Calculated properties

1. Si-O bond breaking by HF$_2$⁻(aq) in SiO$_2$ modeled as a Si(OSiH$_3$)F$_2$-OSiH$_3$ cluster, 4 extra explicit H2O, [etchant] = 1 M, associative pathway: LC-ωPBE-D3(BJ)/SMD//B3LYP-D4 (remark: this method missed its lab check; the change with temperature is unreliable; rough, as its top isn't a saddle) log10 of the Eyring rate constant per bond (s⁻¹) at 80 °C and 1 M etchant 6.5
2. the aqueous oxidation of the Si-H bond of SiH(SiH3)2-H (a cluster model of silicon) by H2O2, 2 further explicit waters, etchant at 1 mol/L, multistep oxidation: PBE0-D3(BJ)/SMD//B3LYP-D4 (remark: this method missed its lab check; the change with temperature is unreliable) log10 of the Eyring rate constant per bond (s⁻¹) at 80 °C and 1 M etchant -7.8
3. Si–O bond cleavage by aqueous H$_2$PO$_4$⁻ in the low-k organosilicate cluster model Si(CH$_3$)(OH)$_2$-OSi(OH)$_3$, 3 extra explicit H2O, [etchant] = 1 M, associative pathway: ωB97M-V/C-PCM//B3LYP-D4 (remark: this method missed its lab check; the change with temperature is unreliable) log10 of the Eyring rate constant per bond (s⁻¹) at 80 °C and 1 M etchant -0.6, log10 of the Eyring rate constant per bond (s⁻¹) at 160 °C and 1 M etchant 1.0
4. the aqueous cleavage of the B-O bond of BF2-OSi(OH)3 (a cluster model of borosilicate glass) by F⁻, 3 further explicit waters, etchant at 1 mol/L, associative path: ωB97M-V/C-PCM//B3LYP-D4 (remark: this method missed its lab check; the change with temperature is unreliable; the vibrations don't confirm a saddle) log10 of the Eyring rate constant per bond (s⁻¹) at 80 °C and 1 M etchant -1.2
5. the aqueous cleavage of the Ti-O bond of Ti(OH)F2-OTi(OH)3 (a cluster model of TiO2) by acid hydrolysis with H3O⁺, 3 further explicit waters, etchant at 1 mol/L, hydrolysis: ωB97M-V/C-PCM//B3LYP-D4 (remark: this method missed its lab check; the change with temperature is unreliable; the metal has fewer neighbors than in many solids, so may react far more easily than its film; the metal may hold too few waters; ωB97M-V's barriers on metals are below measured ones; forms with a further bridge, which can be much lower, were left out) log10 of the Eyring rate constant per bond (s⁻¹) at 80 °C and 1 M etchant 5.2, log10 of the Eyring rate constant per bond (s⁻¹) at 160 °C and 1 M etchant 6.7
6. the aqueous cleavage of the Si-N bond of Si(OH)3-NHSi(OH)3 (a cluster model of silicon nitride) by two HF, 3 further explicit waters, etchant at 1 mol/L, its parts already together, associative path: LC-ωPBE-D3(BJ)/SMD//B3LYP-D4 (remark: this method missed its lab check; the change with temperature is unreliable; ωB97M-V's Si-N barriers are far below those from measured etch rates) log10 of the Eyring rate constant per bond (s⁻¹) at 80 °C and 1 M preassociated etchant 5.5
7. Si–Si bond breaking by F⁻ attack on Si(SiH$_3$)F$_2$-SiH$_3$ in water (cluster model for Si), 2 extra explicit H2O, [etchant] = 1 M, associative pathway: LC-ωPBE-D3(BJ)/SMD//B3LYP-D4 (remark: this method missed its lab check; the change with temperature is unreliable) log10 of the Eyring rate constant per bond (s⁻¹) at 80 °C and 1 M etchant 1.4
8. Si(OSiH$_3$)$_2$(SiH$_3$)-H + HF$_2$⁻ (Si-H cleavage in water, Si native oxide cluster model), 3 extra explicit H2O, [etchant] = 1 M, associative pathway: ωB97M-V/C-PCM//B3LYP-D4 (remark: this method missed its lab check; the change with temperature is unreliable) log10 of the Eyring rate constant per bond (s⁻¹) at 80 °C and 1 M etchant 2.0
9. Si–O bond cleavage in SiH$_2$(GeH$_3$)-OH (a cluster model of SiGe) by HF in aqueous solution, 3 extra explicit H2O, [etchant] = 1 M, associative pathway: DLPNO-CCSD(T)/CBS//B3LYP-D4 plus ωB97M-V/SMD solvation (remark: this method missed its lab check; the change with temperature is unreliable) log10 of the Eyring rate constant per bond (s⁻¹) at 80 °C and 1 M etchant 0.9
10. Si–N bond cleavage in Si(NH$_2$)$_2$(OH)-NH$_2$ (a silicon nitride cluster model) by HF$_2$⁻ with NH$_4$⁺ in aqueous solution, associative reaction path, 1 M etchant as a preformed complex, 3 added explicit waters: PBE0-D3(BJ)/SMD//B3LYP-D4 (remark: this method missed its lab check; the change with temperature is unreliable; ωB97M-V's Si-N barriers are far below those from measured etch rates) log10 of the Eyring rate constant per bond (s⁻¹) at 80 °C and 1 M preassociated etchant 8.8
11. cleavage of the Si–H bond in the Si(GeH$_3$)$_3$–H cluster model of SiGe by NH$_2$O⁻ in aqueous solution, 3 extra explicit H2O, [etchant] = 1 M, associative pathway: ωB97M-V/C-PCM//B3LYP-D4 (remark: this method missed its lab check; the change with temperature is unreliable) log10 of the Eyring rate constant per bond (s⁻¹) at 80 °C and 1 M etchant 0.1
12. wet-etch step cleaving the Ge-H bond of GeH$_2$(SiH$_3$)-H (SiGe cluster model) with F⁻ and NH$_4$⁺ in water, reactants plus 3 explicit H2O, preformed etchant complex conc. 1 M, direct non-adduct route: r2SCAN-D4/SMD//B3LYP-D4 (remark: this method missed its lab check; the change with temperature is unreliable; ωB97M-V's barriers for Ge and SiGe are far above those from measured etch rates) log10 of the Eyring rate constant per bond (s⁻¹) at 80 °C and 1 M preassociated etchant -7.5
13. aqueous In-N scission with the HF/H$_3$O⁺ pair as the etchant (In(OH)F(H$_2$O)-NHIn(OH)$_2$(H$_2$O) cluster for InN), 3 additional explicit water molecules, 1 M preassociated etchant, incoming ligand binds to the metal first: r2SCAN-D4/SMD//B3LYP-D4 (remark: this method missed its lab check; the change with temperature is unreliable; the metal has fewer neighbors than in many solids, so may react far more easily than its film; the metal may hold too few waters; ωB97M-V's barriers on metals are below measured ones; forms with a further bridge, which can be much lower, were left out) log10 of the Eyring rate constant per bond (s⁻¹) at 80 °C and 1 M preassociated etchant 2.2
14. hydrolytic cleavage of the molybdenum–oxygen bond of the MoO$_3$ model compound MoO$_2$(OH)-OMoO$_2$OH by H2O in an aqueous medium, hydrolysis route, +1 explicit H2O, neat water: PBE0-D3(BJ)/SMD//B3LYP-D4 (remark: this method missed its lab check; the change with temperature is unreliable; the metal has fewer neighbors than in many solids, so may react far more easily than its film; the metal may hold too few waters; ωB97M-V's barriers on metals are below measured ones; forms with a further bridge, which can be much lower, were left out) log₁₀(k$_{TST}$/s⁻¹) per bond (pure H₂O, 80 °C) 7.1, log₁₀(k$_{TST}$/s⁻¹) per bond (pure H₂O, 160 °C) 6.6
15. aqueous oxidation of the Si-Sb bond of SiH2(OH)-SbH2 (a cluster model of antimony-doped silicon) by peracetic acid with HF, 3 extra explicit H2O, preassociated etchant at 1 mol/L, concerted oxidation: PBE0-D3(BJ)/SMD//B3LYP-D4 (remark: this method missed its lab check; the change with temperature is unreliable) log10 of the Eyring rate constant per bond (s⁻¹) at 80 °C and 1 M preassociated etchant 1.2
16. splitting of SiH(GeH$_3$)$_2$-GeH$_3$ (model cluster for SiGe) at its Si–Ge bond by the HF$_2$⁻ anion together with the NH$_4$⁺ cation in aqueous medium, associative reaction path, 1 M etchant as a preformed complex, 3 added explicit waters: ωB97M-V/C-PCM//B3LYP-D4 (remark: this method missed its lab check; the change with temperature is unreliable; ωB97M-V's barriers for Ge and SiGe are far above those from measured etch rates) log10 of the Eyring rate constant per bond (s⁻¹) at 80 °C and 1 M preassociated etchant -3.5